Relaxed structures from a DFT study of these cases:
- an N vacancy with added 2 H near the interface of Al2O3 on Al0.25Ga0.75N(0001)
- an N vacancy near the interface of Al2O3 on Al0.25Ga0.75N(0001)

They can include metastable forms and reference structures, such as a clean host or a free molecule. Learned potentials proposed many of the starting structures, and made any amorphous part.

A periodic cell (Al71Ga56H6N74O79, charge -3), relaxed in r2SCAN:
286
Lattice="11.4785 0 0 -0.4415 11.47 0 -0.3357 -0.4538 23.5157" pbc="T T T"
N 5.585 3.183 0.008
N 7.852 5.502 0.044
N 0.807 10.097 0.038
N 8.73 2.402 0.129
N 2.534 4.004 0.108
N 10.957 4.807 0.095
N 0.365 1.688 0.17
N 4.719 6.299 0.177
N 6.928 8.599 0.165
N 3.958 9.336 0.235
N 6.545 0.168 0.293
N 1.748 7.088 0.256
N 10.049 7.853 0.312
N 9.118 10.926 0.313
Al 5.185 1.462 0.711
Ga 2.189 2.181 0.714
Ga 10.487 3.013 0.733
Ga 7.36 3.725 0.677
Ga 2.57 10.629 0.749
Ga 4.328 4.472 0.751
Ga 1.228 5.262 0.798
Ga 9.581 6.007 0.803
Ga 6.546 6.767 0.77
Al 3.496 7.578 0.831
Ga 0.367 8.358 0.842
Al 5.675 9.84 0.845
Ga 10.966 11.347 0.794
Al 8.293 0.726 0.867
Ga 8.674 9.096 0.894
N 5.189 1.391 2.647
N 8.256 0.683 2.737
N 2.171 2.165 2.679
N 10.533 2.97 2.682
N 7.414 3.728 2.664
N 4.329 4.491 2.701
N 1.254 5.304 2.744
N 6.534 6.797 2.72
N 3.411 7.557 2.714
N 5.677 9.887 2.723
N 2.568 10.668 2.701
N 10.964 11.369 2.732
N 9.625 6.015 2.75
N 0.412 8.304 2.78
N 8.738 9.088 2.804
Al 6.523 0.176 3.319
Al 3.461 0.929 3.322
Ga 0.384 1.696 3.347
Ga 8.754 2.475 3.34
Ga 5.654 3.198 3.302
Ga 2.564 3.971 3.335
Ga 4.764 6.28 3.349
Ga 3.885 9.362 3.338
Ga 10.964 4.744 3.374
Ga 7.847 5.502 3.353
Al 1.699 7.041 3.371
Ga 10.087 7.806 3.38
Ga 6.967 8.575 3.401
Ga 0.827 10.115 3.392
Ga 9.181 10.889 3.385
N 6.56 0.153 5.205
N 3.438 0.886 5.225
N 5.674 3.217 5.247
N 0.342 1.714 5.299
N 8.813 2.467 5.293
N 2.573 3.961 5.279
N 10.949 4.697 5.33
N 7.837 5.539 5.302
N 4.819 6.304 5.302
N 1.689 7.021 5.264
N 10.063 7.831 5.327
N 7.017 8.543 5.348
N 3.867 9.376 5.281
N 0.861 10.122 5.334
N 9.201 10.819 5.331
Ga 8.317 0.666 5.907
Ga 5.219 1.419 5.859
Al 10.534 2.946 5.939
Ga 7.443 3.724 5.906
Ga 4.341 4.492 5.891
Ga 1.252 5.23 5.947
Ga 9.632 6.019 5.923
Al 6.551 6.791 5.911
Ga 3.452 7.574 5.916
Ga 0.378 8.322 5.938
Al 8.761 9.071 5.932
Ga 5.658 9.852 5.909
Al 2.591 10.632 5.928
Ga -0.06 -0.088 5.953
Ga 2.137 2.171 5.959
N 5.271 1.432 7.762
N 10.528 2.89 7.841
N 4.288 4.468 7.833
N 6.554 6.779 7.795
N 8.784 9.075 7.825
N 5.616 9.838 7.849
N 2.626 10.598 7.815
N -0.023 -0.058 7.903
N 8.343 0.686 7.854
N 2.105 2.192 7.925
N 7.482 3.692 7.854
N 1.284 5.189 7.917
N 9.649 6.007 7.866
N 3.461 7.605 7.86
N 0.384 8.312 7.88
Al 8.782 2.428 8.441
Ga 5.667 3.205 8.418
Ga 4.772 6.275 8.425
Ga 6.991 8.586 8.443
Ga 6.563 0.159 8.467
Al 0.374 1.678 8.539
Al 2.598 3.916 8.499
Ga 10.935 4.7 8.495
Ga 7.87 5.507 8.472
Ga 1.705 7.023 8.488
Ga 10.105 7.785 8.524
Al 3.879 9.362 8.486
Ga 0.873 10.112 8.52
Ga 9.239 10.866 8.489
Ga 3.538 0.909 8.636
N 8.78 2.442 10.322
N 4.767 6.233 10.338
N 6.568 0.117 10.412
N 5.623 3.215 10.353
N 2.653 3.906 10.431
N 7.829 5.499 10.424
N 1.694 6.949 10.428
N 6.968 8.631 10.378
N 3.889 9.356 10.376
N 9.252 10.851 10.434
N 0.242 1.698 10.477
N 10.875 4.677 10.47
N 10.108 7.742 10.479
N 0.842 10.062 10.453
Ga 4.981 1.351 10.791
Ga 7.401 3.663 10.882
Ga 1.235 5.162 10.885
Ga 8.314 0.649 11.036
Al 10.432 2.932 11.032
Al 4.41 4.496 10.979
Ga 6.501 6.811 10.969
Ga 8.777 9.08 10.986
Al 5.626 9.862 10.963
Ga -0.025 -0.17 11.146
Ga 3.465 7.528 11.052
Ga 1.974 2.224 11.207
Ga 9.554 5.997 11.174
Ga 0.427 8.241 11.181
H 2.638 0.855 11.442
Al 2.454 10.094 11.422
H 2.111 8.665 12.135
H 8.425 0.699 12.574
O 7.37 3.309 12.735
O 4.846 4.736 12.713
O 1.104 5.084 12.727
O 6.619 7.276 12.744
O 5.366 9.785 12.715
O 3.919 7.261 12.834
O 9.043 8.986 12.834
O 10.384 3.021 12.873
O 4.617 2.1 12.955
O 9.011 6.099 13.024
O -0.193 10.751 12.98
O 1.761 2.597 13.106
O 0.113 7.884 13.121
O 2.651 10.84 13.069
Al 5.729 3.357 13.519
Al 8.164 7.643 13.556
Al 8.781 2.842 13.723
Al 0.437 3.686 13.723
Al 5.291 8.142 13.697
Al 0.8 6.428 13.819
Al 4.273 10.663 13.8
Al 3.977 5.806 13.926
Al 10.569 9.261 13.903
Al 3.237 2.354 14.046
Al 1.599 -0.215 14.228
O -0.391 5.353 14.632
O 8.63 1.305 14.65
O 2.342 6.212 14.711
O 5.495 0.373 14.829
Al 9.293 5.696 14.811
O 6.948 8.52 14.768
O 3.949 3.899 14.853
O 4.267 9.244 14.858
O 0.361 0.85 15.044
O 5.09 6.688 14.983
O 9.545 7.583 15.023
O 2.983 0.92 15.115
O 6.54 2.942 15.1
O 8.965 3.937 15.054
O 9.454 10.204 15.111
O 0.767 9.751 15.162
Al 10.111 0.46 15.278
Al 6.979 1.105 15.43
O 0.808 3.402 15.458
O 7.514 5.842 15.565
Al 7.98 9.528 15.833
Al 6.489 7.218 16.032
Al 7.441 4.135 16.185
Al 4.437 0.808 16.335
Al -0.143 4.758 16.377
O 7.243 11.007 16.394
Al 0.525 1.943 16.544
Al 2.297 6.397 16.462
Al 4.013 9.04 16.547
Al 4.316 3.99 16.593
O 10.278 1.278 16.807
O 9.722 5.69 16.844
O 2.479 8.141 16.762
Al 0.976 9.184 16.789
Al 9.629 7.483 16.911
O 6.114 1.341 17.037
O 0.693 6.158 16.957
O 7.968 8.187 17.012
O 3.832 2.375 17.128
O 5.291 7.964 17.233
O 5.906 4.478 17.263
O 10.796 8.798 17.297
O 3.913 10.686 17.268
O 3.24 5.206 17.355
O -0.26 3.413 17.577
O 8.445 3.701 17.671
Al 7.139 0.29 17.914
O 1.488 1.348 17.979
Al 9.578 2.395 17.964
O 1.563 9.852 18.379
Al 9.059 5.252 18.559
O 8.452 1.111 18.652
Al 3.288 2.284 18.811
O 9.718 7.145 18.868
Al 5.053 7.599 18.951
Al 10.26 9.214 18.976
Al 1.504 -0.043 19.102
Al 5.882 4.57 19.088
O 5.878 10.703 19.065
O 2.091 3.614 19.201
O 3.73 8.751 19.249
O 8.664 10.036 19.187
Al 4.057 10.593 19.187
O -0.648 10.936 19.177
Al 0.26 3.364 19.34
Al 2.906 5.251 19.259
O 4.641 5.942 19.347
O 3.396 0.565 19.439
O 1.681 6.59 19.382
O 10.526 2.067 19.495
O 4.788 3.206 19.542
O 10.627 4.857 19.499
Al 1.937 8.394 19.52
Al 9.822 0.392 19.552
O 7.527 5.145 19.579
Al -0.186 6.59 19.679
Al 7.093 9.611 19.704
O 6.496 8.014 19.792
O 0.117 8.449 19.94
O 1.577 -0.316 21.005
O 6.715 2.002 21.194
O 0.538 3.532 21.207
O 3.03 5.047 21.172
O 3.972 10.551 21.162
O 9.274 0.525 21.275
O 2.047 8.618 21.333
O 3.394 2.215 21.413
Al 5.227 2.854 21.43
O 5.794 4.686 21.401
O 10.823 6.305 21.445
Al 3.178 0.394 21.547
O 8.93 3.774 21.456
Al 7.592 5.058 21.521
O 7.219 9.689 21.474
O 8.021 6.857 21.589
O 4.816 7.578 21.575
O 10.007 9.207 21.59
Al 0.468 9.537 21.618
Al 10.588 4.48 21.704
Al 6.622 8.001 21.746
Al 8.332 2.044 21.756
Al 2.228 3.561 21.752
Al 4.465 5.826 21.827
Al 3.67 8.944 21.893
Al 9.63 7.47 22.007
Al 8.735 10.399 22.018
H 0.027 1.209 22.662
H 6.241 -0.303 22.783
H 1.373 6.652 22.751
N 3.169 0.435 23.509

A periodic cell (Al71Ga56H6N74O79, charge -2, net moment 1 μB), relaxed in r2SCAN:
286
Lattice="11.4785 0 0 -0.4415 11.47 0 -0.3357 -0.4538 23.5157" pbc="T T T"
N 3.496 0.89 -0.001
N 5.581 3.181 0.013
N 7.846 5.501 0.046
N 0.799 10.096 0.04
N 8.724 2.403 0.131
N 2.528 4.003 0.111
N 10.951 4.805 0.095
N 0.359 1.688 0.173
N 4.718 6.296 0.17
N 6.925 8.598 0.166
N 3.952 9.337 0.235
N 6.541 0.168 0.293
N 1.742 7.085 0.252
N 10.043 7.85 0.312
N 9.112 10.925 0.311
Al 5.179 1.461 0.71
Ga 2.183 2.181 0.714
Ga 10.48 3.013 0.731
Ga 7.353 3.724 0.676
Ga 4.325 4.471 0.746
Ga 2.566 10.626 0.745
Ga 1.222 5.26 0.795
Ga 9.575 6.005 0.802
Ga 6.541 6.766 0.767
Al 3.493 7.574 0.822
Ga 0.361 8.352 0.834
Al 5.672 9.838 0.841
Ga 10.957 11.345 0.787
Al 8.288 0.725 0.866
Ga 8.67 9.095 0.891
N 5.184 1.383 2.648
N 8.253 0.678 2.738
N 2.164 2.161 2.683
N 10.525 2.966 2.682
N 7.407 3.721 2.664
N 4.325 4.483 2.7
N 1.248 5.299 2.743
N 6.531 6.788 2.719
N 3.408 7.544 2.707
N 5.676 9.881 2.719
N 2.562 10.658 2.7
N 10.957 11.365 2.724
N 9.619 6.006 2.75
N 0.405 8.294 2.771
N 8.736 9.082 2.802
Al 6.519 0.168 3.317
Al 3.456 0.921 3.316
Ga 0.373 1.69 3.337
Ga 8.745 2.471 3.341
Ga 5.649 3.188 3.301
Ga 2.56 3.97 3.331
Ga 4.762 6.268 3.346
Ga 3.886 9.347 3.32
Ga 10.96 4.739 3.374
Ga 7.841 5.491 3.353
Al 1.695 7.036 3.366
Ga 10.082 7.796 3.377
Ga 6.964 8.566 3.396
Ga 0.814 10.104 3.373
Ga 9.177 10.882 3.381
N 6.558 0.141 5.205
N 3.429 0.871 5.226
N 0.327 1.704 5.291
N 8.803 2.462 5.294
N 5.666 3.195 5.25
N 2.567 3.962 5.28
N 10.949 4.689 5.332
N 7.83 5.518 5.305
N 4.817 6.281 5.302
N 1.686 7.019 5.263
N 10.059 7.816 5.326
N 7.015 8.529 5.341
N 3.873 9.35 5.259
N 0.842 10.104 5.309
N 9.203 10.811 5.327
Ga 8.319 0.658 5.903
Ga 5.222 1.401 5.855
Ga 2.115 2.177 5.915
Al 10.524 2.941 5.937
Ga 7.426 3.706 5.923
Ga 4.342 4.471 5.903
Ga 9.623 6.005 5.923
Al 6.55 6.776 5.908
Ga 3.456 7.553 5.911
Ga 0.371 8.312 5.939
Al 8.758 9.061 5.923
Ga 5.658 9.836 5.903
Al 2.578 10.586 5.869
Ga -0.058 -0.102 5.953
Ga 1.247 5.236 5.952
N 2.609 10.523 7.739
N 8.35 0.678 7.843
N 5.235 1.385 7.78
N 10.525 2.887 7.842
N 4.295 4.432 7.849
N 6.558 6.759 7.791
N 8.785 9.066 7.815
N 5.622 9.823 7.842
N -0.003 -0.07 7.911
N 2.083 2.199 7.891
N 7.446 3.655 7.877
N 1.284 5.199 7.93
N 9.636 5.989 7.867
N 3.47 7.579 7.859
N 0.381 8.305 7.891
Ga 3.449 0.861 8.338
Al 8.777 2.417 8.448
Ga 4.784 6.245 8.422
Ga 6.996 8.567 8.44
Ga 6.577 0.14 8.484
Al 0.358 1.676 8.541
Ga 5.636 3.138 8.491
Al 2.592 3.925 8.501
Ga 10.933 4.699 8.502
Ga 7.857 5.475 8.48
Ga 1.715 7.036 8.507
Ga 10.093 7.771 8.511
Al 3.895 9.335 8.472
Ga 0.882 10.09 8.546
Ga 9.246 10.852 8.481
H 3.614 0.623 9.886
N 8.791 2.439 10.327
N 4.787 6.196 10.335
N 6.679 0.069 10.393
N 5.559 3.073 10.434
N 2.638 3.948 10.426
N 7.825 5.452 10.432
N 6.994 8.594 10.372
N 3.915 9.355 10.373
N 9.322 10.825 10.419
N 0.253 1.706 10.485
N 10.893 4.692 10.472
N 1.725 7.038 10.478
N 10.122 7.742 10.464
N 1 10.108 10.523
Ga 7.366 3.608 10.897
Ga 1.241 5.229 10.895
Ga 8.391 0.623 11.028
Al 10.434 2.947 11.04
Al 4.408 4.459 11.006
Ga 6.52 6.781 10.976
Ga 3.539 7.537 11.008
Ga 8.789 9.074 10.981
Al 5.673 9.846 10.967
Ga 0.408 8.304 11.141
Ga 0.021 -0.176 11.165
Ga 1.932 2.32 11.234
Ga 9.553 5.987 11.173
Al 2.742 10.652 11.243
Ga 5.121 1.139 11.271
H 2.724 1.01 11.495
H 8.509 0.694 12.565
O 4.837 4.809 12.724
O 1.106 5.133 12.728
O 6.61 7.256 12.748
O 5.423 9.752 12.715
O 7.349 3.324 12.76
O 3.846 7.345 12.826
O 9.062 8.975 12.824
O 10.378 3.059 12.875
O 9.027 6.116 13.022
O -0.235 10.786 12.994
O 4.595 2.228 13.053
O 1.741 2.657 13.116
O 0.228 7.976 13.069
O 2.576 10.669 13.07
Al 5.72 3.462 13.586
Al 8.157 7.651 13.55
Al 8.777 2.867 13.732
Al 0.417 3.746 13.734
Al 5.293 8.163 13.693
Al 4.265 10.668 13.728
Al 0.812 6.485 13.811
Al 3.943 5.866 13.925
Al 10.57 9.276 13.918
Al 3.195 2.432 14.106
Al 1.591 -0.241 14.22
O 8.618 1.327 14.645
O -0.375 5.389 14.631
O 2.329 6.257 14.728
O 5.487 0.385 14.786
Al 9.304 5.718 14.814
O 6.962 8.527 14.759
O 4.28 9.276 14.845
O 3.934 3.982 14.88
O 5.083 6.725 14.965
O 9.585 7.605 15.013
O 0.368 0.854 15.052
O 2.975 0.925 15.078
O 6.537 2.985 15.134
O 8.979 3.96 15.061
O 9.44 10.222 15.105
O 0.724 9.742 15.169
Al 10.109 0.478 15.266
Al 6.964 1.117 15.415
O 0.81 3.424 15.461
O 7.515 5.865 15.55
Al 7.972 9.549 15.829
Al 6.487 7.238 16.025
Al 7.45 4.165 16.201
Al 4.43 0.81 16.3
Al -0.144 4.778 16.387
O 7.227 11.021 16.387
Al 0.516 1.956 16.542
Al 2.288 6.42 16.482
Al 4.011 9.059 16.526
Al 4.321 4.025 16.613
O 10.268 1.298 16.797
O 9.717 5.709 16.842
O 2.475 8.164 16.766
Al 0.966 9.196 16.799
Al 9.632 7.502 16.911
O 6.093 1.344 17.018
O 0.685 6.175 16.982
O 7.971 8.2 17.002
O 3.82 2.393 17.097
O 5.284 7.978 17.227
O 5.909 4.52 17.28
O 10.789 8.814 17.314
O 3.897 10.7 17.257
O 3.237 5.232 17.376
O -0.265 3.427 17.578
O 8.445 3.723 17.68
Al 7.123 0.305 17.903
O 1.488 1.366 17.983
Al 9.57 2.408 17.961
O 1.557 9.866 18.389
O 8.44 1.122 18.645
Al 9.058 5.271 18.569
Al 3.264 2.288 18.779
O 9.713 7.15 18.877
Al 5.045 7.612 18.945
Al 10.251 9.228 18.988
Al 1.495 -0.03 19.108
Al 5.875 4.586 19.105
O 5.865 10.718 19.059
O 2.083 3.622 19.204
O 8.655 10.047 19.2
Al 4.044 10.605 19.175
O -0.656 10.951 19.183
Al 0.253 3.37 19.34
Al 2.899 5.26 19.27
O 3.725 8.764 19.258
O 3.385 0.578 19.441
O 4.633 5.959 19.372
O 1.678 6.602 19.396
Al 9.808 0.404 19.55
O 10.515 2.077 19.493
O 4.771 3.216 19.532
O 10.624 4.864 19.511
Al 1.933 8.406 19.526
O 7.525 5.155 19.59
Al -0.187 6.6 19.683
Al 7.077 9.628 19.704
O 6.487 8.027 19.79
O 0.111 8.461 19.949
O 1.568 -0.305 21.013
O 6.706 2.005 21.195
O 0.532 3.527 21.212
O 3.019 5.051 21.18
O 3.966 10.563 21.164
O 9.266 0.533 21.277
O 2.041 8.628 21.339
O 3.394 2.22 21.427
Al 5.216 2.855 21.419
O 5.789 4.685 21.397
Al 3.172 0.401 21.545
O 8.925 3.777 21.461
Al 7.588 5.061 21.521
O 10.82 6.311 21.452
O 7.205 9.699 21.477
O 8.013 6.861 21.593
O 4.814 7.587 21.584
O 9.997 9.211 21.595
Al 0.461 9.543 21.617
Al 10.583 4.483 21.698
Al 6.617 8.007 21.742
Al 8.323 2.049 21.755
Al 2.224 3.562 21.752
Al 4.462 5.833 21.815
Al 3.666 8.953 21.888
Al 9.623 7.473 22.005
Al 8.724 10.404 22.013
H 0.022 1.212 22.666
H 1.367 6.647 22.747
H 6.236 -0.302 22.783

A periodic cell (Al71Ga56H6N74O79, charge -1), relaxed in r2SCAN:
286
Lattice="11.4785 0 0 -0.4415 11.47 0 -0.3357 -0.4538 23.5157" pbc="T T T"
N 3.492 0.886 0.008
N 5.581 3.176 0.027
N 0.798 10.091 0.049
N 8.725 2.399 0.139
N 2.528 3.998 0.117
N 10.95 4.799 0.1
N 7.846 5.495 0.057
N 0.357 1.682 0.181
N 4.717 6.29 0.178
N 6.926 8.591 0.173
N 3.95 9.331 0.24
N 6.54 0.163 0.299
N 1.74 7.079 0.26
N 10.042 7.843 0.318
N 9.111 10.919 0.316
Al 5.178 1.455 0.714
Ga 2.183 2.177 0.715
Ga 10.479 3.008 0.734
Ga 7.352 3.718 0.678
Ga 4.325 4.466 0.749
Ga 2.566 10.62 0.746
Ga 1.22 5.253 0.796
Ga 9.574 5.999 0.803
Ga 6.54 6.761 0.77
Al 3.492 7.568 0.825
Ga 0.359 8.347 0.836
Al 5.671 9.833 0.843
Ga 10.954 11.338 0.789
Al 8.287 0.719 0.868
Ga 8.669 9.088 0.892
N 8.254 0.672 2.742
N 5.183 1.378 2.654
N 2.161 2.157 2.686
N 10.524 2.961 2.687
N 7.407 3.715 2.67
N 4.324 4.478 2.705
N 1.246 5.293 2.747
N 6.53 6.782 2.723
N 3.407 7.538 2.711
N 5.676 9.875 2.723
N 2.561 10.652 2.703
N 10.956 11.36 2.727
N 9.619 6 2.754
N 0.403 8.289 2.774
N 8.735 9.076 2.805
Al 6.518 0.163 3.319
Al 3.454 0.916 3.317
Ga 0.371 1.685 3.337
Ga 8.744 2.465 3.342
Ga 5.648 3.183 3.302
Ga 2.559 3.966 3.331
Ga 4.761 6.264 3.347
Ga 3.886 9.341 3.32
Ga 10.96 4.734 3.375
Ga 7.84 5.486 3.354
Al 1.693 7.031 3.367
Ga 10.081 7.791 3.377
Ga 6.963 8.561 3.396
Ga 0.813 10.098 3.372
Ga 9.176 10.876 3.381
N 6.556 0.138 5.207
N 3.425 0.868 5.228
N 0.325 1.7 5.289
N 8.8 2.458 5.295
N 5.663 3.192 5.252
N 2.563 3.959 5.279
N 10.948 4.686 5.332
N 7.83 5.513 5.304
N 4.814 6.276 5.302
N 1.684 7.014 5.265
N 10.058 7.811 5.325
N 7.013 8.526 5.341
N 3.872 9.345 5.258
N 0.839 10.099 5.308
N 9.202 10.808 5.327
Ga 8.317 0.653 5.903
Ga 5.219 1.397 5.856
Ga 2.111 2.173 5.913
Al 10.521 2.937 5.936
Ga 7.424 3.703 5.922
Ga 4.34 4.466 5.903
Ga 9.621 6.001 5.922
Al 6.549 6.771 5.907
Ga 3.454 7.55 5.91
Ga 0.369 8.308 5.939
Al 8.757 9.057 5.923
Ga 5.657 9.833 5.903
Al 2.575 10.58 5.867
Ga -0.059 -0.106 5.953
Ga 1.245 5.232 5.952
N 2.606 10.516 7.735
N 8.349 0.674 7.842
N 5.23 1.38 7.78
N 10.524 2.885 7.84
N 4.293 4.428 7.846
N 6.557 6.755 7.789
N 8.784 9.061 7.813
N 5.622 9.819 7.84
N -0.005 -0.075 7.907
N 2.08 2.196 7.883
N 7.443 3.651 7.873
N 1.281 5.196 7.927
N 9.634 5.985 7.864
N 3.469 7.574 7.855
N 0.38 8.3 7.889
Ga 3.442 0.854 8.328
Al 8.774 2.414 8.448
Ga 4.784 6.241 8.421
Ga 6.995 8.564 8.44
Ga 6.575 0.136 8.487
Al 0.356 1.672 8.54
Ga 5.634 3.134 8.489
Al 2.59 3.92 8.498
Ga 10.93 4.695 8.501
Ga 7.855 5.471 8.479
Ga 1.714 7.032 8.505
Ga 10.091 7.767 8.511
Al 3.894 9.331 8.47
Ga 0.881 10.085 8.546
Ga 9.245 10.848 8.482
H 3.566 0.636 9.875
N 8.788 2.438 10.325
N 4.785 6.192 10.331
N 6.679 0.068 10.394
N 5.558 3.073 10.427
N 2.634 3.941 10.422
N 7.824 5.449 10.428
N 6.994 8.591 10.37
N 3.915 9.353 10.369
N 9.324 10.822 10.417
N 0.25 1.703 10.481
N 10.892 4.69 10.467
N 1.725 7.033 10.472
N 10.122 7.738 10.46
N 0.999 10.101 10.519
Ga 7.364 3.605 10.9
Ga 1.239 5.225 10.895
Ga 8.391 0.621 11.029
Al 10.431 2.945 11.04
Al 4.405 4.456 11.005
Ga 6.518 6.778 10.976
Ga 3.539 7.536 11.007
Ga 8.789 9.072 10.982
Al 5.673 9.845 10.969
Ga 0.408 8.298 11.14
Ga 0.021 -0.18 11.167
Ga 1.922 2.318 11.24
Ga 9.552 5.984 11.172
Al 2.744 10.651 11.242
Ga 5.115 1.142 11.27
H 2.705 1.006 11.51
H 8.516 0.692 12.565
O 4.832 4.804 12.72
O 1.104 5.131 12.724
O 6.614 7.254 12.745
O 5.418 9.753 12.715
O 7.345 3.323 12.759
O 3.848 7.345 12.822
O 9.066 8.969 12.821
O 10.376 3.058 12.871
O 4.6 2.218 13.038
O 9.033 6.112 13.014
O -0.231 10.782 12.99
O 1.743 2.66 13.118
O 0.232 7.97 13.059
O 2.579 10.664 13.066
Al 5.713 3.459 13.594
Al 8.161 7.647 13.552
Al 8.774 2.862 13.734
Al 0.414 3.745 13.738
Al 5.297 8.161 13.694
Al 4.263 10.66 13.738
Al 0.815 6.481 13.811
Al 3.946 5.867 13.921
Al 10.573 9.271 13.92
Al 3.2 2.419 14.1
Al 1.591 -0.248 14.222
O 8.621 1.319 14.643
O -0.372 5.385 14.629
O 2.333 6.247 14.725
O 5.489 0.381 14.786
Al 9.307 5.712 14.811
O 6.965 8.523 14.757
O 4.282 9.268 14.849
O 3.952 3.962 14.874
O 5.086 6.721 14.961
O 9.589 7.599 15.008
O 0.371 0.844 15.056
O 2.979 0.914 15.073
O 6.545 2.978 15.132
O 8.984 3.955 15.06
O 9.441 10.217 15.103
O 0.723 9.729 15.164
Al 10.11 0.472 15.269
Al 6.968 1.111 15.416
O 0.806 3.418 15.463
O 7.518 5.86 15.544
Al 7.973 9.545 15.83
Al 6.49 7.232 16.024
Al 7.455 4.161 16.2
Al 4.433 0.803 16.303
Al -0.143 4.773 16.39
O 7.23 11.017 16.39
Al 0.516 1.951 16.546
Al 2.291 6.412 16.482
Al 4.013 9.052 16.53
Al 4.324 4.016 16.613
O 10.269 1.295 16.8
O 9.719 5.703 16.843
O 2.478 8.157 16.767
Al 0.967 9.187 16.799
Al 9.634 7.496 16.91
O 6.094 1.339 17.018
O 0.686 6.173 16.977
O 7.973 8.194 17.001
O 3.819 2.385 17.097
O 5.286 7.97 17.229
O 5.911 4.516 17.277
O 10.789 8.808 17.315
O 3.897 10.694 17.26
O 3.237 5.222 17.376
O -0.262 3.424 17.585
O 8.446 3.719 17.683
Al 7.123 0.301 17.906
O 1.491 1.363 17.989
Al 9.57 2.403 17.966
O 1.556 9.857 18.391
Al 9.058 5.266 18.572
O 8.44 1.117 18.651
Al 3.257 2.278 18.776
O 9.713 7.14 18.881
Al 5.046 7.605 18.946
Al 10.252 9.224 18.987
Al 1.494 -0.038 19.111
Al 5.875 4.579 19.099
O 5.864 10.713 19.063
O 2.084 3.615 19.217
O 8.657 10.04 19.214
Al 4.044 10.599 19.177
O -0.656 10.946 19.186
Al 0.253 3.363 19.345
Al 2.899 5.254 19.272
O 3.725 8.757 19.267
O 4.633 5.951 19.378
O 1.675 6.595 19.398
O 3.383 0.571 19.451
O 10.514 2.071 19.499
O 4.772 3.21 19.535
O 10.622 4.855 19.525
Al 1.931 8.399 19.529
Al 9.808 0.399 19.555
O 7.523 5.146 19.596
Al -0.188 6.594 19.689
Al 7.076 9.622 19.709
O 6.486 8.021 19.797
O 0.108 8.457 19.956
O 1.565 -0.311 21.021
O 6.703 1.996 21.209
O 0.531 3.517 21.222
O 3.017 5.049 21.188
O 3.966 10.558 21.174
O 9.269 0.529 21.287
O 2.038 8.62 21.346
O 3.397 2.214 21.439
Al 5.214 2.851 21.415
O 5.787 4.678 21.411
Al 3.172 0.395 21.545
O 8.922 3.771 21.471
Al 7.585 5.054 21.521
O 10.822 6.306 21.461
O 7.202 9.692 21.485
O 8.012 6.853 21.602
O 4.814 7.58 21.595
O 9.999 9.205 21.609
Al 0.46 9.536 21.619
Al 10.582 4.477 21.694
Al 6.616 8.001 21.744
Al 8.322 2.042 21.76
Al 2.225 3.557 21.752
Al 4.462 5.827 21.818
Al 3.665 8.946 21.889
Al 9.622 7.466 22.009
Al 8.723 10.397 22.014
H 0.021 1.208 22.675
H 6.235 -0.307 22.789
H 1.364 6.641 22.755
